Simulation summary

1. zircon (ZrSiO4), P_Si–P_Si pair, Cs geometry, charge q = 0: PBEsol at r²SCAN's lattice (remark: the structure may be metastable in r2SCAN) average distance to 4 neighbouring O atoms from the defect P whose closest O is nearer 1.551 Å, ⟨d(P–O)⟩ (3 neighbors, defect P with the larger minimum P–O distance) 1.591 Å
2. the reaction Ni(CH2CHCH2)(Cp)* → Ni(Cp)* + CH2CHCH2* on Ni/Si-terminated NiSi(010) (axes b < a < c): rev-vdW-DF2 TS Ni···C distance (bond cleavage) 2.14 Å, modulus of the imaginary harmonic frequency of the transition structure on a rigid slab 59 cm⁻¹, net QTAIM charge on the adsorbate in the transition state -1.34 e, ΔZPE‡ (forward) -0.01 eV
3. P21/c HfO2 with 6.25% of the cations replaced by Y and 6.25% by V, unstressed, disorder represented by a single Hf28Y2V2O64 quasirandom cell: PBEsol (remark: not checked against measurements) pseudocubic short-axis length 5.091 Å, second-longest pseudocubic lattice parameter 5.162 Å, maximum pseudocubic lattice parameter 5.306 Å
4. P21/c Hf0.5Zr0.5O2 with 6.25% of the cations replaced by Ga and 6.25% by P, unstressed, disorder represented by a single Hf14Zr14Ga2P2O64 quasirandom cell: r²SCAN+rVV10 (remark: not checked against measurements) K_VRH 194 GPa, Hill shear modulus, G_H 71 GPa
5. amorphous In-Ga-Zn oxide (In:Ga:Zn = 1:4:1), Ga atom (bonded to 4 O; 2.73 Å from the defect) at interstitial H (charge -1; as a hydroxyl; nearest metals In at 2.4 Å, Ga at 2.5 Å, Ga at 2.7 Å, In at 2.8 Å and In at 2.8 Å): r2SCAN (remark: such values missed their lab check; a learned potential made the glass; metals trap two of the electrons, and in HSE06 such forms are almost never as stable as charge +1; includes a lasting rearrangement of the glass) ⁷¹Ga NMR quadrupolar coupling parameter C_Q -8.4 MHz, quadrupolar asymmetry parameter η_Q 0.42
6. diamond-cubic Ge (Fd-3m), S on Ge's site next to Sn on Ge's site, net spin 1 μB at charge +1 and 0 μB at charge 0: HSE06 + one-dimensional multiphonon theory (remark: it has rearranged away from the named sites; one vibration describes it poorly; such values missed their lab check badly, and real capture can be far faster) hole capture cross section by direct multiphonon emission at 300 K for the defect in charge state 0 5.9e-15 cm², hole capture cross section by direct multiphonon emission at 150 K for the defect in charge state 0 2.3e-15 cm², hole capture cross section by direct multiphonon emission at 450 K for the defect in charge state 0 6.9e-15 cm², hole trapping coefficient at 300 K via direct multiphonon emission, trap charge state 0 prior to capture 1.1e-07 cm³/s, activation energy of the hole capture cross section near 300 K for charge state 0 0.02 eV
7. Al3GaP4 (P-43m), Na_Ga, alloy with an ordered atomic arrangement: HSE06 distance between Na and its nearest neighbor P in the +1 charge state 2.70 Å, off-center distance of the Na dopant, charge state +1 0.10 Å, distance between Na and its nearest neighbor P in the 0 charge state 2.62 Å, off-center distance of the Na dopant, charge state 0 0.23 Å, distance between Na and its nearest neighbor P in the -1 charge state 2.59 Å, off-center distance of the Na dopant, charge state -1 0.18 Å
8. amorphous SiO2 with 4.1 OH/nm², band of the bend of OH bonded to Si (mixed with the antisymmetric Si-O stretch of OH bonded to Si; the 2nd highest in wavenumber of 3 such; one mode per cell) at the reacting site after the step (O)2Hf(NEtMe)2* + H2O → (O)2Hf(NEtMe)(OH)* + HNEtMe (earlier: Hf(NEtMe)4 binds at O-H and loses NEtMe as HNEtMe, then the grafted group loses NEtMe as HNEtMe to another O-H), computational cell 1.5 nm² in area: PBEsol (remark: not checked against measurements; one small patch, and a learned potential made the glass; the product may have lower forms; rough, from few k-points) IR band intensity per simulation cell (sum over both field directions parallel to the surface) 73 km/mol
9. reaction Ni(CO)4* → Ni(CO)3* + CO* on Ni-terminated δ-Ni2Si(100) (axes b < a < c) precovered with 13.4 Si per nm², slab area 1.05 × 10⁻¹⁴ cm² per cell: harmonic transition-state theory on RPBE//rev-vdW-DF2 (remark: the surface itself rearranges; may be too fast, as any rise to the separated fragments isn't counted; the reactant is unbound in this method, so this means little) log₁₀ of the forward rate constant k_f (s⁻¹) at 200 °C 6.3, log₁₀ of the forward rate constant k_f (s⁻¹) at 300 °C 7.4, log₁₀ of the forward rate constant k_f (s⁻¹) at 400 °C 8.2
10. corundum (alumina), Ta_i, net magnetization 2 μB (q = -1), 1 μB (q = -2), metastable geometry for q = -2: r2SCAN (remark: one charge is never the lowest (negative U); the spin is unsure; such energies were too low in their lab check) vertical defect-to-conduction-band transition energy, initial charge -2 1.95 eV, vertical photoluminescence energy for hole capture at charge -2 5.20 eV
11. tetragonal (P42/nmc) HfO2 with Ca on 6.25% of the cation sites and compensating vacancies on 3.12% of the O sites, clamped to the polar phase's (111) plane at +2% biaxial strain, in its own lowest orientation, one quasi-random Hf30Ca2O62 cell: r2SCAN (remark: the same calculation in r2SCAN+rVV10 missed its lab check; the tetragonal cell is distorted, and is tetragonal only on average) energy relative to the polar orthorhombic Pca2_1 film -13.7 meV per formula unit
12. reaction Ru(dmpd)2* + H* → Ru(dmpd)* + Hdmpd* on Ru(10-11), Hdmpd: 2,4-dimethyl-1,3-pentadiene, dmpd: 2,4-dimethylpentadienyl: harmonic transition-state theory on optB88-vdW//rev-vdW-DF2 (remark: the same calculation in rev-vdW-DF2 missed its lab check on barriers; the path may rise further; a lower path, on which other bonds change too, may exist; only an estimate, as no saddle converged) log10 of the forward rate coefficient in s⁻¹ per surface site at 200 °C, for unit coverages of the reactants 9.1, log10 of the forward rate coefficient in s⁻¹ per surface site at 300 °C, for unit coverages of the reactants 9.7, log10 of the forward rate coefficient in s⁻¹ per surface site at 400 °C, for unit coverages of the reactants 10.1, log10 of the reverse rate constant in s⁻¹ at 300 °C, per site at unit coverages -18.0
13. In-Ga-Zn oxide (amorphous, 4:1:1 metal atomic ratio), In atom (bonded to 5 O at 2.06 to 2.28 Å), defect-free, melt-quenched sample 7: HSE06 on r²SCAN geometries (remark: such values missed their lab check, which had only other elements; a learned potential made the glass) quadrupole coupling constant C_Q of ¹¹⁵In -84 MHz
14. InAlP2(P-4m2):C_P 6.25%, 1.4×10²¹ cm⁻³, chemically ordered alloy, periodic neutral impurities, r2SCAN lattice of the undoped host, spin-orbit coupling neglected: HSE06 on r²SCAN geometries (remark: this method missed its lab check) theoretical dopant-induced band-gap change ΔE_g between host-derived band edges -0.060 eV
15. coplanar C_Se–V_Se defect pair in 2D 2H-MoSe2 (free-standing monolayer): HSE06 (remark: a lower bound, as the guest's own compounds aren't counted; not checked against measurements) formation energy in the neutral charge state in the Mo-rich limit, with C referenced to graphite 4.04 eV, formation energy in the neutral charge state in the Se-rich limit, with C referenced to graphite 6.35 eV
16. Ta(CH3)Cl2 adsorbed on N-terminated ε-TaN(10-11): rev-vdW-DF2 adsorbate net charge from Bader charge analysis -0.22 e, adsorption-induced work function change at a coverage of one adsorbate per 1.12 nm² -0.10 eV, highest harmonic vibrational frequency of the adsorbate 2978 cm⁻¹
17. Sr-doped antipolar o-Hf0.5Zr0.5O2 (Pbca), Sr on 3.12% of cation sites, 1.56% compensating and 1.56% uncompensated V_O as fractions of O sites, unstressed, disorder represented by a single Zr16Hf15SrO62 quasirandom cell: PBEsol (remark: not checked against measurements) pseudocubic short-axis length 5.014 Å, second-longest pseudocubic lattice parameter 5.086 Å, maximum pseudocubic lattice parameter 5.245 Å
18. 3R-molybdenum disulfide (R3m), Pd_i: DD-RSH-CAM (remark: a lower state may be missing; a further charge may be stable; this method missed its lab check) only stable charge state 0.00 e
19. β-Si3N4(0001) with 6.0 F and 6.0 NH per nm², Hf atom (bonded to 4 F, and to F of the surface) of intact adsorbed HfF4, coverage 0.67 per nm²: PBEsol ΔSCF on r²SCAN+rVV10 geometries (remark: its lab check passed, but had no case like this; its calibration, in a metal, may not carry over; less sure for a transition metal in a compound) BE(Hf 4f7/2) relative to E_vac of the surface prior to adsorption (single-line experimental calibration) 23.38 eV
20. GaP(001)-(2×2):H, reaction Si2H6(g) + H* → SiH3* + SiH4(g) (exchange with a surface group; the molecule's Si atom bonds to the surface group's H atom, and the rest of the molecule stays on the surface) at a surface P atom, one H atom on each surface dimer, 1.18 nm² cell: r²SCAN+rVV10 (remark: not checked against measurements) reactant adsorption energy (negative if bound) -0.46 eV, E(separated products) − E(separated reactants) 0.26 eV, reaction energy ΔE_r before product desorption, referenced to the separated reactants 0.06 eV, energy of desorption of the volatile reaction product 0.20 eV
21. Al vacancy near the heterointerface of Al0.5Ga0.5N grown pseudomorphically on GaN(0001), 1.6 Å deep on the Al0.5Ga0.5N side of interface 1 with Ga-polar (0001) GaN, 4 N neighbours: HSE06 (remark: one site in one model) net spin moment, q = -1 2 Bohr magnetons, closest N–N distance across the vacancy at charge -1 3.46 Å, maximum Hirshfeld spin moment on a single atom (N), charge state -1 0.74 Bohr magnetons
22. TiSi2 (titanium disilicide) (Cmcm), Be_Ti: PBEsol on r²SCAN geometries (remark: not checked against measurements) solution energy of Be relative to bulk Be and bulk Ti 3.87 eV
23. hydroxylated monoclinic HfO2(-111), with 2.3 terminal OH, 2.3 bridging OH and 2.3 H2O per nm², surface O atom (bonded to H and Hf, and to Zn of the adsorbate; level with the adsorbate-free surface's top heavy atom) beside the adsorbed product of the step O-H* + ZnEt2 → O-ZnEt* + C2H6, coverage 0.76 per nm²: r²SCAN+rVV10 (remark: the product may have lower forms) r(O-H) 0.96 Å, r(O-Hf) 2.12 Å, interatomic distance of the O-Zn bond (substrate to adsorbate) 1.96 Å
24. lutetium-doped wurtzite GaN (33.3% of cation sites), film orientation (0001), biaxial strain -2%, one Ga32Lu16N48 SQS, switching path: uniform, via layered hexagonal: r²SCAN+rVV10 mean anion–cation relative displacement 1.305 Å, mean effective charge of an anion over its switching displacement -2.93 e